- GaSe, sheet: PBEsol+D3(BJ) computed largest energy gap near the Fermi level 1.833 eV, computed ε(lowest unoccupied) − ε(highest occupied) 1.833 eV
- karrooite (MgO5Ti2) (Cmcm), substitutional Ag impurity at the Mg site (AgMg), 1 in every 6 substituted: hybrid DFT (HSE06) (remark: doubtful) computed largest energy gap near the Fermi level 2.164 eV [experimental value: undoped MgO5Ti2 (Cmcm): band gap = 3.6 eV (298 K)]
- F6FeY, substitutional Co impurity at the Fe site (CoFe) in a sheet, doped with 16.7% cobalt: DFT (r2SCAN) computed largest energy gap near the Fermi level 1.117 eV, computed ε(lowest unoccupied) − ε(highest occupied) 1.117 eV
- FeLa2LiO6 (R-3), substitutional Ir impurity at the Fe site (IrFe), 1 in every 4 substituted: r2SCAN+rVV10 (remark: not the ground state) computed largest energy gap near the Fermi level 0.361 eV, computed ε(lowest unoccupied) − ε(highest occupied) 0.000 eV
- AlCuSTe (I2_12_12_1), substitutional As impurity at the S site (AsS), 1 in every 8 substituted: hybrid DFT (HSE06) computed largest energy gap near the Fermi level 1.524 eV, computed ε(lowest unoccupied) − ε(highest occupied) 0.000 eV
- Ba2Bi2Se5 (P-3m1), Te substituting for Se (next to 3 Bi), 1 in 20: SCAN computed largest energy gap near the Fermi level 0.622 eV, computed ε(lowest unoccupied) − ε(highest occupied) 0.622 eV
- Bi2O5Si (Cmc2_1), substitutional Sb impurity at the Si site (SbSi), 1 in every 4 substituted: r2SCAN0 (remark: doubtful) computed largest energy gap near the Fermi level 2.356 eV
- ordered ReS0.5Te1.5 (P-1): TPSSh computed largest energy gap near the Fermi level 0.821 eV, computed ε(lowest unoccupied) − ε(highest occupied) 0.821 eV